Calculated properties

| compound | space group | theory | effective mass of electrons [m_0] |
|---|---|---|---|
| wurtzite MnS | - | r2SCAN | 2.00 |
| LiLa2FeO6 | R-3 | r2SCAN+U | 2.51 |
| CdGeTeO6 | P312 | r2SCAN | 0.30 |
| NaAlSnS4 | No. 82 | r2SCAN+rVV10 | 0.53 |
| ScGaO3 | No. 12 | r2SCAN | 0.49 |
| In2TeSe2 | No. 160 | r2SCAN+rVV10 | 0.13 |
| RbCrSnS4 | No. 6 | r2SCAN+rVV10 | 0.69 |
| RaZn2P2 | No. 164 | r2SCAN | 0.42 |
| GaSnSbO6 | Cm | r2SCAN | 0.29 |
| rhombohedral LaGaO3 | No. 167 | r2SCAN | 0.51 |
| GaGeP | No. 31 | r2SCAN | 0.25 |
| K2PdO2 | Immm | r2SCAN+rVV10, without spin-orbit coupling | 3.43 |